Calculations on perovskite CaTiO3 with 1 Zn for Ca in 8 formula units (stress-free, space group Pm, pseudocubic axes a ≤ b ≤ c, single domain at 0 K and fixed strain) with DFT (LDA) (remark: the same calculation in r2SCAN+rVV10 missed its lab check; the perovskite cell's tilts and polarity may come from its cation order; the cell is polar, so this may be a frozen ferroelectric's response; r2SCAN+rVV10 overestimates undoped CaTiO3's permittivity) yield an εr along a between E = −1 and +1 MV/cm of 100, an induced polarization along the a axis at 1 MV/cm for the stiffer field polarity of 7.50 μC cm⁻², an energy storage density at 1 MV/cm along the a axis, in the stiffer sense of 3.50 J/cm³, a dielectric polarisation induced along a by a 1 MV cm⁻¹ field in the higher-permittivity sense of 10.06 μC cm⁻² and an energy-storage density W at E = 1 MV/cm (E ∥ a, softer sense) of 5.11 J/cm³.
With DFT (LDA), we obtain for perovskite KTaO3:Na (4 Na_K per 8 f.u.) (one quasi-random cell, stress-free, space group Pmmm, pseudocubic axes a ≤ b ≤ c, single domain at 0 K and fixed strain) (remark: the same calculation in r2SCAN+rVV10 missed its lab check; functionals give different space groups; the soft mode is very sensitive to the pseudopotentials) an εr along a between E = −1 and +1 MV/cm of 183, a field-induced polarization along a at 1 MV/cm of 16.13 μC cm⁻² and an energy-storage density W at E = 1 MV/cm (E ∥ a) of 5.49 J/cm³.
Calculations on GdScO3 (perovskite) (coherent (111) film at +2% biaxial strain, one P21/c domain, pseudocubic axes a, b, c from shortest to longest, 0 K, strain held constant) with DFT-PBEsol (remark: not checked against measurements) yield a cross-plane relative permittivity εr from the D–E chord between ±1 MV/cm of 27.6, a P(1 MV/cm) − P(0) along the film normal of 2.35 μC cm⁻² and a stored energy density U (E = 1 MV/cm, out of plane) of 1.18 J/cm³.
Calculations on rock-salt MgO with 2 Ti for Mg and 2 Mg vacancies per 16 formula units (lowest-energy ordering found, stress-free, C2/m symmetry, pseudocubic a ≤ b ≤ c, single-domain clamped crystal at 0 K) with DFT (LDA) (remark: not checked against measurements; r2SCAN+rVV10 misses the rise in permittivity seen in real (Be,Mg)O films) yield an εr along a between E = −1 and +1 MV/cm of 17.7, a field-induced polarization along a at 1 MV/cm of 1.48 μC cm⁻² and an energy-storage density W at E = 1 MV/cm (E ∥ a) of 0.74 J/cm³.
Calculations on layered perovskite Sr5Ti4O13 (Ruddlesden-Popper type) with Ba occupying 2 of the Sr sites in every 2 formula units (lowest arrangement found, stress-free, space group Cc, the ideal Ruddlesden-Popper cell's axes a ≤ b, single domain at 0 K and fixed strain) with DFT-PBEsol (remark: the same calculation in r2SCAN+rVV10 missed its lab check; functionals disagree on whether it's polar; seems to include a switch that may be irreversible; the cell is polar, so this may be a frozen ferroelectric's response) yield a secant permittivity along b between ±1 MV/cm of 210, a b-axis induced polarization at E = 1 MV/cm (stiffer bias polarity) of 11.00 μC cm⁻², an energy storage density at 1 MV/cm along b, in the stiffer direction of 4.35 J/cm³, a change in polarization on applying 1 MV/cm along the softer of the ±b directions of 25.95 μC cm⁻² and an energy-storage density W at E = 1 MV/cm (E ∥ b, softer polarity) of 4.19 J/cm³.
With DFT-PBEsol, we obtain for Ruddlesden-Popper Ba4Hf3O10 ((001) film at -2% biaxial strain, space group Cmce, the ideal Ruddlesden-Popper cell's axes a ≤ b, single domain at 0 K and fixed strain) (remark: not checked against measurements) a cross-plane relative permittivity εr from the D–E chord between ±1 MV/cm of 28.7, a P(1 MV/cm) − P(0) along the film normal of 2.45 μC cm⁻² and a stored energy density U (E = 1 MV/cm, out of plane) of 1.23 J/cm³.
Calculations on a periodic anatase TiO2/HfO2 (100) heterostructure (2 and 1 cation planes in turn, stress-free, space group C2/m, the ideal anatase cell's axes, single domain at 0 K and fixed strain) with DFT (LDA) (remark: the same calculation in r2SCAN+rVV10 missed its lab check; functionals give different space groups) yield a dielectric constant κ normal to the layers, averaged over the field range ±1 MV/cm of 40.9, an induced polarization perpendicular to the layers at E = 1 MV/cm of 3.53 μC cm⁻² and an energy-storage density W at E = 1 MV/cm (E ⊥ layers) of 1.75 J/cm³.
Calculations on rutile TiO2 with 1 Gd for Ti and 1 F for O in 16 formula units (lowest arrangement found, stress-free, space group Cm, the ideal rutile cell's axes a ≤ b, single domain at 0 K and fixed strain) with DFT-PBEsol (remark: the same calculation in r2SCAN+rVV10 missed its lab check; the rutile cell can't hold a distortion that may lower it; the cell is polar, so this may be a frozen ferroelectric's response; undoped rutile TiO2 comes out much too soft) yield a large-signal εr (E ∥ c, ±1 MV/cm) of 252, an induced dipole moment per unit volume along c in a 1 MV/cm field of 22.24 μC cm⁻² and an energy stored per unit volume in a 1 MV/cm field parallel to c of 10.90 J/cm³.
Calculations on perovskite-phase SrHfO3 with 2 bismuth substituted for strontium and 1 strontium vacancy for every 8 formula units (lowest-energy config. found, stress = 0, SG Pm, pseudocubic a ≤ b ≤ c, single domain, 0 K, const. strain) with DFT (LDA) (remark: not checked against measurements; the cell is polar, so this may be a frozen ferroelectric's response) yield an εr along a between E = −1 and +1 MV/cm of 40.8, a field-induced polarization along a at 1 MV/cm of 3.52 μC cm⁻² and an energy-storage density W at E = 1 MV/cm (E ∥ a) of 1.76 J/cm³.
Calculations on perovskite BaZrO3 with 1 Ga substituting for Zr and 1 H interstitial per 8 formula units (minimum-energy configuration among those sampled, fully optimized, P1 symmetry, a ≤ b ≤ c in pseudocubic notation, monodomain, clamped-cell response at 0 K) with DFT (LDA) (remark: not checked against measurements) yield a large-signal εr (E ∥ c, ±1 MV/cm) of 48.6, an induced polarization at 1 MV/cm in the stiffer direction along the c axis of 4.05 μC cm⁻², a Wst at 1 MV/cm (along c, stiffer sense) of 2.01 J/cm³, a P_ind (1 MV/cm, c axis, softer polarity) of 4.38 μC cm⁻² and a dielectric energy storage density at 1 MV/cm along the more polarizable of the +c and −c directions of 2.23 J/cm³.
With r²SCAN+rVV10 with PBEsol's Born charges and ε∞, we obtain for a perovskite cell of 8 BaTiO3 units with co-substitution of 4 Ba by Nd and 4 Ti by Al (one SQS realization, stress-free, space group Cc, pseudocubic lattice axes a ≤ b ≤ c, monodomain at 0 K, mechanically clamped) (remark: this method missed its lab check) a large-signal εr (E ∥ c, ±1 MV/cm) of 74.1, an induced polarization at 1 MV/cm in the stiffer direction along the c axis of 6.09 μC cm⁻², a Wst at 1 MV/cm (along c, stiffer sense) of 2.94 J/cm³, a P_ind (1 MV/cm, c axis, softer polarity) of 6.85 μC cm⁻² and a dielectric energy storage density at 1 MV/cm along the more polarizable of the +c and −c directions of 3.45 J/cm³.
Calculations on a superlattice built from repeated rutile TiO2/GeO2 (101) bilayers (period of 2 + 2 cation planes, zero-stress cell, P21/c symmetry, axes of the ideal rutile cell, single domain, constant strain, T = 0 K) with DFT (LDA) (remark: the same calculation in r2SCAN+rVV10 missed its lab check; undoped rutile TiO2 comes out much too soft) yield a dielectric constant κ normal to the layers, averaged over the field range ±1 MV/cm of 23.4, an induced polarization perpendicular to the layers at E = 1 MV/cm of 1.98 μC cm⁻² and an energy-storage density W at E = 1 MV/cm (E ⊥ layers) of 1.00 J/cm³.
Calculations on rock-salt MgO with 1 B and 1 Li on Mg sites in a 16-formula-unit supercell (T = 0 K, single domain, strain fixed at the zero-stress geometry, most favorable configuration found, SG Cm, pseudocubic a ≤ b ≤ c) with r²SCAN+rVV10 with PBEsol's Born charges and ε∞ (remark: not checked against measurements; r2SCAN+rVV10 misses the rise in permittivity seen in real (Be,Mg)O films) yield a large-signal εr (E ∥ c, ±1 MV/cm) of 10.0, an induced dipole moment per unit volume along c in a 1 MV/cm field of 0.80 μC cm⁻² and an energy stored per unit volume in a 1 MV/cm field parallel to c of 0.40 J/cm³.
Calculations on a (110) superlattice composed of the perovskites SrTiO3 and SrHfO3 (alternating 3 and 1 cation layers, zero stress, P21, pseudocubic a ≤ b, monodomain at 0 K, clamped) with DFT-PBEsol (remark: the same calculation in r2SCAN+rVV10 missed its lab check; the cell is polar, so this may be a frozen ferroelectric's response; omits the quantum motion that keeps real SrTiO3 non-polar) yield a dielectric constant κ normal to the layers, averaged over the field range ±1 MV/cm of 87.4, an induced polarization perpendicular to the layers at E = 1 MV/cm of 7.65 μC cm⁻² and an energy-storage density W at E = 1 MV/cm (E ⊥ layers) of 3.83 J/cm³.
Calculations on perovskite BaZrO3 with 1 Zn for Zr and 2 Ta for Zr in 8 formula units (lowest arrangement found, stress-free, space group P4/m, pseudocubic axes a ≤ b ≤ c, single domain at 0 K and fixed strain) with DFT (LDA) (remark: not checked against measurements) yield a large-signal εr (E ∥ c, ±1 MV/cm) of 56.2, an induced dipole moment per unit volume along c in a 1 MV/cm field of 4.89 μC cm⁻² and an energy stored per unit volume in a 1 MV/cm field parallel to c of 2.40 J/cm³.
Calculations on the anatase polymorph of TiO2 with 1 B and 1 Ta incorporated substitutionally at Ti sites for every 16 formula units (most stable ordering identified (P1), optimized at zero stress, undistorted anatase axes labeled so that a ≤ b, single-domain state at 0 K and fixed strain) with DFT-PBEsol (remark: the same calculation in r2SCAN+rVV10 missed its lab check; the cell is polar, so this may be a frozen ferroelectric's response) yield a secant permittivity along b between ±1 MV/cm of 56.3, a b-axis induced polarization at E = 1 MV/cm (stiffer bias polarity) of 4.88 μC cm⁻², an energy storage density at 1 MV/cm along b, in the stiffer direction of 2.42 J/cm³, a change in polarization on applying 1 MV/cm along the softer of the ±b directions of 4.91 μC cm⁻² and an energy-storage density W at E = 1 MV/cm (E ∥ b, softer polarity) of 2.44 J/cm³.